Computed values

LAK on r2SCAN geometries predicts that an O atom (bonded to 3 In; 3.41 Å from the defect) at an O vacancy holding one H (charge +1; as H on metal; the missing O was bonded to 1 In and 2 Ga; nearest metals Ga at 1.9 Å, Ga at 1.9 Å, In at 2.4 Å, In at 3.4 Å and Ga at 3.5 Å) in indium gallium oxide (amorphous, 1 In per 1 Ga) (remark: such values missed their lab check; a learned potential made the glass) has a ¹⁷O C_Q of 5.04 MHz.
HSE06 on r2SCAN geometries predicts that an O atom (bonded to 3 In and 1 Zn; 3.87 Å from the defect) at an O vacancy (charge 0; the missing O was bonded to 4 In; nearest metals In at 1.9 Å, In at 2.3 Å, In at 2.6 Å, In at 2.6 Å and In at 2.8 Å) in In-Ga-Zn oxide (amorphous, 3:1:1 metal atomic ratio) (remark: such values missed their lab check; a learned potential made the glass; it may ionize in a larger cell) has a ¹⁷O C_Q of 3.69 MHz.
r2SCAN with semicore states predicts that an O atom (bonded to 4 Zn at 1.88 to 2.12 Å) in indium zinc oxide (amorphous, 1 In per 2 Zn) (no defects, quench #3) (remark: such values missed their lab check; a learned potential made the glass) has a ¹⁷O C_Q of 2.19 MHz.
r²SCAN gives an O atom (bonded to 3 In and 1 Ga; 3.37 Å from the defect) at an O vacancy holding one H (charge +1; as H on metal; the missing O was bonded to 4 In; nearest metals In at 2.1 Å, In at 2.3 Å, In at 2.5 Å, In at 2.6 Å and Ga at 3.3 Å) in In-Ga-Zn oxide (amorphous, 4:1:1 metal atomic ratio) (remark: such values missed their lab check; a learned potential made the glass) a ¹⁷O C_Q of -2.56 MHz and an electric-field-gradient (EFG) asymmetry η of 0.70.